Computed values

crystal, symmetry, theory, result
C₈H₂₄Br₂N₄, P2₁/c, r²SCAN+rVV10, effective mass mn* for electrons 23° away from [10−1] 0.67 m_e; effective electron mass in the b direction 1.7 m_e; effective mass mn* for electrons 4° away from [101] 2.2 m_e
LaRh2Bi3, Pmc21, r2SCAN, maximum ρλ over the transport axes 28.4 ×10⁻¹⁶ Ω m²